DFT results

| Compound | Case | Functional | Remark | Result |
|---|---|---|---|---|
| bare Ru(0001) | reaction [C6H13S]* + Ru(tmm)(CO)3 → [C6H13S]Ru(tmm)(CO)2* + CO (Ru(tmm)(CO)3 = tricarbonyl(trimethylenemethane)ruthenium) at a full inhibitor layer of hexanethiol (bound by HexSH → C6H13S* + ½ H2; 5.7 per nm²), 1.57 nm² cell, gas at 10 Pa | transition-state theory on rev-vdW-DF2//r²SCAN+rVV10 | not checked against measurements; a higher saddle may lie on the way; a spectator ligand has slipped on or left its metal; from a constrained structure, not a true saddle; with estimated vibrations | base-10 logarithm of the per-site net rate in s⁻¹ at 150 °C, assuming no competing reactions -32.5; base-10 logarithm of the per-site net rate in s⁻¹ at 250 °C, assuming no competing reactions -26.5; base-10 logarithm of the per-site net rate in s⁻¹ at 350 °C, assuming no competing reactions -22.5 |
| BH2OC(CF3)(CHC(CF3)(O)) adsorbed on the Ir (111) facet | - | detailed balance with unit sticking on r²SCAN+rVV10//rev-vdW-DF2 | the same calculation in rev-vdW-DF2 missed its lab check on binding energies; a bond is so stretched that an adsorbate may be little more than its pieces; some starts fell apart, so it may be short-lived | log10 of the desorption rate constant in s⁻¹ at 200 °C -11.1; log10 of the desorption rate constant in s⁻¹ at 300 °C -5.8; log10 of the desorption rate constant in s⁻¹ at 400 °C -2.2 |
| interstitial N2 molecule in amorphous In-Ga-Zn oxide (In:Ga:Zn = 1:1:2) | at a void-edge site hosting molecular N2 at q = 0, neither N coordinated to a metal, EF = EC, N2 gas reference | DD-PBE0 | a learned potential made the glass; not checked against measurements; without dispersion; one site in one model | E_form, charge state 0 0.96 eV |
| 4-cation-layer α-Al2O3(11-20) slab (corundum, R-3c) in vacuum | clean slab, indexed to a 4.8 × 4.8 × 13.0 Å bulk cell | r²SCAN+rVV10 | not checked against measurements | average cation Bader charge in cation layer 1 from the surface (averaged over both surfaces) 2.50 e; average cation Bader charge in cation layer 2 from the surface (averaged over both surfaces) 2.52 e |
| bixbyite In2O3 | F interstitial (F_i), charge 0, spin 1/2, about C1 symmetry, nucleus: F with 2 In at 2.12 to 2.17 Å and 1 O at 2.26 Å, part of the defect, 2.26 Å from the atom with the most spin | r²SCAN on HSE06 geometries | - | spin density integrated over the atom's Voronoi cell 0.085 electrons |
| NiAs-type NiBi | - | r²SCAN + Boltzmann transport | this method missed its lab check | phonon-limited electrical resistivity along a at 673 K 21.3 μΩ-cm; electron-phonon resistivity at 673 K along [001] 29.1 μΩ-cm; directionally averaged electron-phonon resistivity at 673 K 23.4 μΩ-cm |
| non-crystalline In-Ga oxide of metal composition In:Ga = 1:5 | In atom (with a share of the trapped electrons; neighbours O at 2.15, 2.15, 2.28 and 2.35 Å; nearest metal In at 2.94 Å; 2.03 Å from the defect) at an O vacancy (charge 0; the missing O was bonded to 2 In and 2 Ga; nearest metals In at 2.0 Å, In at 2.0 Å, Ga at 2.1 Å, Ga at 2.5 Å and Ga at 3.1 Å) | r²SCAN | not checked against measurements; a learned potential made the glass; with the core hole its sign may differ | initial-state indium 1s core-electron binding energy minus its mean value in the film without defects 0.23 eV; In 1s binding energy shift in the initial-state approximation, relative to the same atom without the defect 0.12 eV |
| wurtzite GaN with Mg on 4.17% of the cation sites and Si on 4.17% of the cation sites | stress-free, one quasi-random Ga44Mg2Si2N48 cell, lowest unconstrained path found for polarization reversal in 48 formula units | HSE06 on r²SCAN+rVV10 geometries | not checked against measurements | ferroelectric switching energy barrier 109.9 meV per formula unit |
| HfO2/SiO2 on (001) Si0.75Ge0.25 coherently strained to silicon | Si atom (bonded to 1 H at 1.49 Å, 2 Si at 2.36 to 2.44 Å and 1 Ge at 2.41 Å; 0.5 Å into the Si0.75Ge0.25 from the Si0.75Ge0.25/SiO2 interface at the channel's upper face) in a stack | PBEsol ΔSCF on HSE06 geometries | atoms' shifts narrowly missed their lab check; one small model of the interface; the alloy is an ordered stand-in; the frozen core made Si's shifts 12% too large in test molecules | Si 2p XPS peak shift toward higher binding energy from the average position inside the Si0.75Ge0.25 0.17 eV; initial-state component of the silicon 2p chemical shift from the mean peak position inside the Si0.75Ge0.25 -0.01 eV; screening contribution to the Si 2p binding energy shift relative to the average in the Si0.75Ge0.25 interior 0.18 eV |
| a-InGaZnO4 (6.9 OH/nm²) | Cl atom (in Cl5Si2; bonded to Si; one of 5 alike) of the adsorbed product of the step O-H* + Si2Cl6 → O-Si(SiCl3)Cl2* + HCl (SiCl3 = trichlorosilyl), adsorbate coverage of 0.86 per nm² | HSE06 ΔSCF on r²SCAN+rVV10 geometries | its lab check passed, but had no case like this; one small patch, and a learned potential made the glass; the surface is metastable, as it has a lower form; the product may have lower forms | Cl 2p3/2 core-electron binding energy (CEBE) from the adsorbate-free substrate's vacuum level on a scale anchored to one measured line 205.15 eV |
| extra H atom at an interstitial site near the amorphous Al2O3/amorphous InGaZn4O7 interface | 1.2 Å from interface 1 in a-InGaZn4O7, bonded to 1 O for q = +1 and to 1 In for q = -1 | TASK | one site in one model; its depth differs with its charge; the same calculation in HSE06 missed its lab check | effective Hubbard correlation energy U of the defect at charge 0 -3.62 eV |
| one In atom on free-standing monolayer 1H-MoS2 with O in place of one S of the upper face | - | r²SCAN+rVV10 | this method missed its lab check | E_sheet + E_free atom − E_sheet+atom at the most stable site 1.86 eV; ETS − E_free atom for penetration through the sheet 5.01 eV; E_f at the lowest-energy site (μ_In = bulk In) 0.79 eV; transition-state energy of through-layer migration, bulk indium as reference 7.66 eV; energy at the most stable site relative to an adatom on the pristine sheet -0.46 eV; energy of the penetration transition state referenced to the adatom on the pristine sheet 6.41 eV |
| reaction Co(cyclo[C(CHCH3)CHCHCHCH])(EtCp)* → Co(EtCp)* + cyclo[C(CHCH3)CHCHCHCH]* on Co(0001) | - | r²SCAN+rVV10//rev-vdW-DF2 | the same calculation in rev-vdW-DF2 missed its lab check; its magnetic state may differ from rev-vdW-DF2's | activation energy from the adsorbed reactant 0.84 eV |
| MoHI3(ads) → MoI3(ads) + H(ads) on the Mo(110) surface | - | harmonic transition-state theory on r²SCAN+rVV10//rev-vdW-DF2 | the same calculation in rev-vdW-DF2 missed its lab check on barriers | decadic logarithm of the forward rate coefficient in s⁻¹ at 200 °C 10.3; decadic logarithm of the forward rate coefficient in s⁻¹ at 300 °C 10.8; decadic logarithm of the forward rate coefficient in s⁻¹ at 400 °C 11.2 |
| the aqueous half-reaction [Ti(H2O)7]⁴⁺ + e⁻ ⇌ [Ti(H2O)6]³⁺ + H2O | - | PBE0-D3(BJ)/SMD//B3LYP-D4 with no outer waters and a literature proton hydration energy | the same calculation in ωB97M-V/SMD missed its lab check; the method's mean absolute error on like measurements is 0.38 V | standard redox potential (vs. SHE) 2.29 V |
| Y-substituted polar orthorhombic ZrO2 with Y on 6.25% of cation sites and 1.56% of the O sites vacant to compensate it | (111) film, equibiaxial strain -1%, one SQS realization (Zr30Y2O63), lowest unconstrained path found for polarization switching in 32 f.u. | HSE06 on r²SCAN+rVV10 geometries | not checked against measurements | ferroelectric switching energy barrier 27.6 meV per formula unit |
| amorphous In-Ga-Zn-O (In:Ga:Zn = 2:1:1) | In atom (bonded to 6 O; 3.94 Å from the defect) at an O vacancy holding two H (charge 0; as two H on metals; the missing O was bonded to 4 In; nearest metals In at 1.9 Å, In at 2.4 Å, In at 2.6 Å, In at 3.5 Å and In at 3.6 Å) | LAK on r²SCAN geometries | such values missed their lab check, which had only other elements; a learned potential made the glass; includes a lasting rearrangement of the glass | ¹¹⁵In quadrupolar coupling constant C_Q -153 MHz |
| gaseous Nb(OEt)3⁻ | doublet, anion of: triethoxoniobium | ωB97X-D3(BJ) | the ion is at best metastable | Hirshfeld charge on Nb 0.21 e; least positive Hirshfeld charge on one ethoxo ligand -0.44 e; most positive Hirshfeld charge on one ethoxo ligand -0.38 e; Hirshfeld Nα − Nβ for the Nb atom 0.91; lowest Hirshfeld spin population on one ethoxo ligand 0.02; highest Hirshfeld spin population on one ethoxo ligand 0.07 |
| Li_i in amorphous Ta3N5 | defect charge +1, energetically preferred site of each cell, arithmetic mean over cells | r²SCAN | this method missed its lab check; a learned potential made the glass | distance between Li and the closest atom 2.07 Å |
| a Ga dangling bond (backed by three N) near the interface of SiO2 on the polar faces of GaN | 0.7 Å into the GaN from interface 1, the Ga face, (0001), of GaN against SiO2, total charge 0, reaction: Ga-H + H2O → Ga-OH + H2 | HISS | one path at one site in one model; the molecule starts bonded to another atom; an end point may not be fully relaxed; not checked against measurements | IS energy vs. isolated neutral passivated site + H2O(g) -1.80 eV |
| uncharged aqueous species [Cu(C3H2O4)(H2O)3] | square pyramidal, doublet, ligand bound by 2 carboxyl O; ligand, in any protonation state: malonate | ωB97M-V/SMD//B3LYP-D4 with no outer waters | - | Cu–O(carboxyl) Wiberg bond index 0.26; smallest WBI between Cu and a coordinated water molecule 0.06; maximum Cu–OH₂ Wiberg bond index 0.16 |
| isolated neutral P–Fe diatomic system | lowest electronic state found, classical scattering, repulsive part of the potential, P projectile on a stationary Fe target, lab-frame energy | scalar-relativistic r²SCAN | not checked against measurements | nuclear stopping cross section per target atom at a projectile energy of 155 eV 206 eV Å²; nuclear stopping cross section per target atom at a projectile energy of 466 eV 377 eV Å²; nuclear stopping cross section per target atom at a projectile energy of 1555 eV 624 eV Å²; nuclear stopping cross section per target atom at a projectile energy of 4664 eV 861 eV Å² |
| dried a-SiO2 with strained, exposed Si sites and 1.4 free OH/nm² | reaction MoOCl4 → MoOCl2* + Cl* + Cl* (in which further bonds part too, opening one of the surface's Si-O bonds), 1.45 nm² supercell, gas pressure 10 Pa | transition-state theory on optB88-vdW//r²SCAN+rVV10 | r2SCAN+rVV10 missed its lab check on sticking probabilities; a lower path may exist; one patch of a glass that a learned potential made; other bonds change too; the slab has a lower form; with estimated vibrations | base-10 logarithm of the per-site net rate in s⁻¹ at 150 °C, assuming no competing reactions 4.2; base-10 logarithm of the per-site net rate in s⁻¹ at 250 °C, assuming no competing reactions 4.2; base-10 logarithm of the per-site net rate in s⁻¹ at 350 °C, assuming no competing reactions 4.1; base-10 logarithm of the per-site net rate in s⁻¹ at 450 °C, assuming no competing reactions 4.0 |
| surface dissociation step C2H2* + * → CHC* + H* on Si/Ti-terminated Ti5Si3(0001) | - | r²SCAN+rVV10//rev-vdW-DF2 | not checked against measurements; run without spin, with rev-vdW-DF2's change with spin added; the program warned about an electronic state | reaction energy at infinite separation of the adsorbed species -0.68 eV |